Calculated properties

Within DFT-LDA, CoCu5 intermetallic in P-3m1 is found to have a density of electronic states g(E) within roughly 0.4 eV on either side of the Fermi level of 0.547 states/eV per atom, a spin polarization near EF of -35.01 % and a largest local magnetic moment (spin contribution) of 1.271 μB.
Within GGA-PBEsol, Pb2GeSi5 in Cmm2 is found to have a density of electronic states g(E) within roughly 0.4 eV on either side of the Fermi level of 0.096 states/eV per atom.
Within GGA-PBE, boron incorporated on the carbon sublattice (B(C)) (site 2 of 6) in silicon carbide (SiC) in Pm (substituted fraction x = 1/12) is found to have a density of electronic states g(E) within roughly 0.4 eV on either side of the Fermi level of 0.040 states/eV per atom.
Nb substituting for Ta in a sheet of TaS2 (25% Nb) was studied in rSCAN, where its density of electronic states g(E) within roughly 0.4 eV on either side of the Fermi level equals 0.428 states/eV per atom.
ZrV2 intermetallic in I41/amd (biaxially strained by -1.2% in the (001) plane) was studied in DFT-LDA, where its density of electronic states g(E) within roughly 0.4 eV on either side of the Fermi level equals 1.737 states/eV per atom.
CaGa2Si2 in I4/mmm was studied in PBEsol+D3, where its density of electronic states g(E) within roughly 0.4 eV on either side of the Fermi level equals 0.339 states/eV per atom.
Within SCAN, oxygen incorporated on the nitrogen sublattice (O(N)) (next to 1 Hf and 5 Zr) in Hf3Zr4C2N5 in I4mm (20% O substitution) is found to have a density of electronic states g(E) within roughly 0.4 eV on either side of the Fermi level of 0.283 states/eV per atom.
Within r²SCAN, Ti substituting for Cr in NbCrN in P4/nmm (1 in 8) is found to have a density of electronic states g(E) within roughly 0.4 eV on either side of the Fermi level of 0.370 states/eV per atom.
A sheet of MoReS4 was studied in PW91, where its density of electronic states g(E) within roughly 0.4 eV on either side of the Fermi level equals 0.408 states/eV per atom.
Manganese incorporated on the chromium sublattice (Mn(Cr)) (site 1 of 2) in vanadium chromium carbide (VCr3C4) in Pmmm (substituted fraction x = 1/12) was studied in GGA-PBE (remark: doubtful: the cells may differ in a second way, such as a distortion that only some of them made, so their differences needn't come from the stated change), where its density of electronic states g(E) within roughly 0.4 eV on either side of the Fermi level equals 0.748 states/eV per atom, its spin polarization near EF equals 29.90 %, its M_tot per cell equals 14.96 μB and its largest local magnetic moment (spin contribution) equals 2.384 μB.
A neutral vacancy on the selenium sublattice (V(Se)) (site 1 of 2) in Pt2SSe2Te in Pm (cell size N_atoms = 24) was studied in PBE+D3(BJ), where its density of electronic states g(E) within roughly 0.4 eV on either side of the Fermi level equals 0.360 states/eV per atom.
Phosphorus incorporated on the carbon sublattice (P(C)) in Sr2Sc2CAs2 in P-6m2 (substituted fraction x = 1/4) was studied in r²SCAN, where its density of electronic states g(E) within roughly 0.4 eV on either side of the Fermi level equals 0.281 states/eV per atom.
Phosphorus incorporated on the carbon sublattice (P(C)) in 211 MAX phase vanadium aluminum carbide (substituted fraction x = 1/8) was studied in r²SCAN+D3(BJ)-ATM, where its density of electronic states g(E) within roughly 0.4 eV on either side of the Fermi level equals 0.579 states/eV per atom.
Within GGA-PBE, boron incorporated on the carbon sublattice (B(C)) (site 2 of 2) in V4AlC3 MAX phase in P63/mmc (16.7% B substitution) is found to have a density of electronic states g(E) within roughly 0.4 eV on either side of the Fermi level of 0.417 states/eV per atom.
Within GGA-PBE, cadmium incorporated on the silver sublattice (Cd(Ag)) in Pt2ZnAg intermetallic in P4/mmm (substituted fraction x = 1/8) is found to have a density of electronic states g(E) within roughly 0.4 eV on either side of the Fermi level of 0.394 states/eV per atom.
Antimony incorporated on the tungsten sublattice (Sb(W)) (site 1 of 2) in tantalum tungsten molybdenum sulfide (TaW2MoS8) in Pmm2 (substituted fraction x = 1/4) was studied in GGA-PBE, where its density of electronic states g(E) within roughly 0.4 eV on either side of the Fermi level equals 0.182 states/eV per atom.
Within GFN1-xTB (tight binding), WNbS2Se2 in P-6m2 is found to have a density of electronic states g(E) within roughly 0.4 eV on either side of the Fermi level of 0.583 states/eV per atom.
Within r²SCAN, germanium incorporated on the gallium sublattice (Ge(Ga)) in strontium gallium aluminum arsenide (SrGaAl2As) in P3m1 (substituted fraction x = 1/6) is found to have a density of electronic states g(E) within roughly 0.4 eV on either side of the Fermi level of 0.210 states/eV per atom.
Within GGA-PBEsol, a neutral vacancy on the carbon sublattice (V(C)) (site 2 of 2) in tantalum carbide (TaC) in P63mc (cell size N_atoms = 32) is found to have a density of electronic states g(E) within roughly 0.4 eV on either side of the Fermi level of 0.424 states/eV per atom.
Within r²SCAN, tantalum tungsten sulfide (TaWS4) in P-6m2 is found to have a density of electronic states g(E) within roughly 0.4 eV on either side of the Fermi level of 0.323 states/eV per atom.
Within vdW-DF-cx, neutral nickel on the ruthenium site (Ni(Ru)) in RuNi intermetallic in R-3m (cell size N_atoms = 32) is found to have a density of electronic states g(E) within roughly 0.4 eV on either side of the Fermi level of 1.504 states/eV per atom.
Within GGA-PBEsol, a neutral vacancy on the phosphorus sublattice (V(P)) in Ga3PSb2 in P3m1 (cell size N_atoms = 24) is found to have a density of electronic states g(E) within roughly 0.4 eV on either side of the Fermi level of 0.269 states/eV per atom.
Within GGA-PBEsol, neutral boron on the carbon site (B(C)) in Sc2BC2 in I4/mmm (-0.75% biaxial strain in the (001) plane, 25-atom supercell) is found to have a density of electronic states g(E) within roughly 0.4 eV on either side of the Fermi level of 0.365 states/eV per atom.
A neutral vacancy on the tungsten sublattice (V(W)) in tungsten molybdenum silicide (W2MoSi6) in Fmmm (cell size N_atoms = 27) was studied in GGA-PBE, where its density of electronic states g(E) within roughly 0.4 eV on either side of the Fermi level equals 0.168 states/eV per atom.